First-principles data

At the scalar-relativistic LDA level, an isolated pair of neutral V and W atoms (lowest electronic state found, relative to the separate atoms) (remark: not checked against measurements; lacks spin-orbit coupling, which matters here) shows an interaction potential at an internuclear distance of 1 Å of 116.8 eV, an interaction potential at an internuclear distance of 1.1 Å of 65.87 eV, an interaction potential at an internuclear distance of 1.2 Å of 35.23 eV, an interaction potential at an internuclear distance of 1.3 Å of 16.75 eV, an interaction potential at an internuclear distance of 1.4 Å of 5.877 eV and an interaction potential at an internuclear distance of 1.5 Å of -0.184 eV. At the optB88-vdW//rev-vdW-DF2 level, Al(CH3)F2 on the Al-terminated (110) surface of Al3Ta (remark: the same calculation in rev-vdW-DF2 missed its lab check on binding energies) shows a harmonic Gibbs free energy of adsorption at 10 Pa and 200 °C of -0.79 eV, a harmonic Gibbs free energy of adsorption at 10 Pa and 300 °C of -0.52 eV and a harmonic Gibbs free energy of adsorption at 10 Pa and 400 °C of -0.26 eV. According to scalar-relativistic Hartree-Fock, an isolated Na⁰–Tl⁰ atom pair (state: lowest found, energy reference: free atoms) (remark: not checked against measurements) has an interaction potential at an internuclear distance of 0.25 Å of 8509.1 eV, an interaction potential at an internuclear distance of 0.3 Å of 5469.5 eV, an interaction potential at an internuclear distance of 0.35 Å of 3696.7 eV, an interaction potential at an internuclear distance of 0.4 Å of 2594.0 eV, an interaction potential at an internuclear distance of 0.45 Å of 1864.4 eV and an interaction potential at an internuclear distance of 0.5 Å of 1361.8 eV. At the DD-PBE0 level, substitutional F on the O site in amorphous In-Ga-O (In:Ga = 1:5) (O site originally coordinated by three Ga atoms at 1.84, 1.84 and 1.92 Å) (remark: a learned potential made the glass; not checked against measurements; one site in one model) shows a ΔE for filling V_O with ½F2 (q = 0 → +1, E_F = E_CBM, negative if favorable) of -3.03 eV and a ΔE for filling V_O with ½F2 (q = +2 → +1, E_F = E_CBM, negative if favorable) of -5.78 eV. At the r2SCAN level, one impact of a neutral 15 eV He atom on pristine tungsten (100) surface (incident along the normal, on a line that passes 1.86 Å from W at the top and 1.99 Å from W at the top, slab at 0 K, at the moment of the greatest force on the projectile) (remark: not checked against measurements; one trajectory, not a mean) shows a potential energy U, with U = 0 for the slab at rest and the projectile infinitely far away of 14.08 eV. According to HSE06, Al incorporated on the Si sublattice in alpha-quartz SiO2 (P3_221) (charge 0, spin 1/2, about C1 symmetry, nucleus: O with 1 Si at 1.60 Å and 1 Al at 1.71 Å, 2.67 Å from the atom with the most spin) (remark: HSE06, which gave the structure, may spread the hole too far) has a ¹⁷O A-tensor eigenvalue of smallest magnitude of 4.78 MHz, an oxygen-17 hyperfine interaction tensor eigenvalue with the middle absolute value of 5.12 MHz, a ¹⁷O principal hyperfine coupling constant (largest in magnitude) of -61.0 MHz and a core contribution to the ¹⁷O Fermi contact term of 18.3 MHz. According to rev-vdW-DF2 on r2SCAN+rVV10 geometries, Ti adatom on free-standing 1L 1H-WSe2 with a WSe6 nanopore (one W and all six Se bonded to it absent) (remark: the same calculation in r2SCAN+rVV10 missed its lab check; may not be converged; includes a lasting relaxation of the sheet; the empty opening is metastable) has a transition-state energy for penetration relative to the free atom of -7.05 eV and an energy difference between the penetration transition state and an adatom on the pristine sheet, positive if the transition state is higher of -5.30 eV. At the PBEsol on r2SCAN geometries level, dissolved Al in Ta (Im-3m) (remark: the same calculation in r2SCAN missed its lab check on differences between solutes) shows an equilibrium activation energy for diffusion by the vacancy mechanism, relative to its most stable site of 3.76 eV.